Tb₂CdS₄ (010) [Pnma] was studied in r2SCAN (remark: 4f levels left out), where its ionization energy equals 6.21 eV.
AgIn₃P₂Se₂ (001) [P-4m2] was studied in r2SCAN+rVV10, where its CBM depth below vacuum (semi-local functional) equals 4.66 eV and its depth of the valence band maximum below the vacuum level in semilocal DFT equals 5.21 eV.
Within r2SCAN, TaPt₂ [Cmcm] is found to have a formation energy of -0.82 eV/atom.
CuHfF₇ [P2₁] was studied in r2SCAN+rVV10, where its maximum on-site magnetic moment equals 1.25 μ_B, its saturation magnetisation μ_0M_s equals 0.00 T and its energy of the lowest non-ferromagnetic order relative to the ferromagnetic state equals -3 meV per magnetic atom.